First-principles data

Pd3 Ru1 (Pm-3m) | DFT-PBEsol | elastic Debye temperature θD: 391.4 K
BaCu2 (P6/mmm) | DFT (LDA) | elastic Debye temperature θD: 228.7 K
HgAlSeI (P3m1) | DFT-PBEsol (remark: doubtful: it relaxed to a cell whose proportions differ from the given one's by over 8%) | elastic Debye temperature θD: 138.0 K
Ga6NP4As (R3) | MACE-MPA-0+D3(BJ) (machine-learned potential) | elastic Debye temperature θD: 364.1 K
Ca2 S3 Sn1 (Immm) | PET-OMAD-S (machine-learned potential) | elastic Debye temperature θD: 359.7 K
In5AlP4As2 (P3m1) | DFT-PBEsol | elastic Debye temperature θD: 290.7 K
Al1 As1 Ga1 Sb1 (Pmm2) | PET-OMAD-S (machine-learned potential) | elastic Debye temperature θD: 293.1 K
Mn3NiN (P-4m2) | MACE-MPA-0 (machine-learned potential) (remark: doubtful) | elastic Debye temperature θD: 541.1 K
Ag2 Au1 Mg3 Pd6 (C2/m) | EAM (force field) (remark: doubtful: it relaxed to a cell whose proportions differ from the given one's by over 8%) | elastic Debye temperature θD: 235.6 K
Mg4 O5 Zn1 (R-3m) | DFT-PBEsol | elastic Debye temperature θD: 778.9 K
Ge1 Mo1 Si1 Ti1 (Pmm2) | DFT-PBEsol | elastic Debye temperature θD: 481.7 K
Hf1 N4 Ti2 V1 (Pmm2) | DFT-PBEsol | elastic Debye temperature θD: 669.8 K